r²SCAN+rVV10 gives the reaction NH2N(CH3)2(g) → NH2* + N(CH3)2* (dissociative adsorption; NH2 goes to the As atom and N(CH3)2 to the Ga atom) at two bonded surface atoms (bare Ga and bare As) on GaAs(110) clean surface (1.35 nm² cell) (remark: this method missed its lab check on barriers; a spin crossing wasn't calculated) an activation barrier (from the adsorbed state) of 1.47 eV, a transition-state energy (relative to the separated reactants) of -0.01 eV and a reverse barrier of 1.27 eV.
DFT (PBEsol) gives a 3-atom Sb cluster on the bare ZrN(100) surface (lowest form found, unreacted with the surface) (remark: the same calculation in r2SCAN+rVV10 missed its lab check; the program warned about an electronic state) an energy to detach one atom as an isolated adatom of 0.12 eV.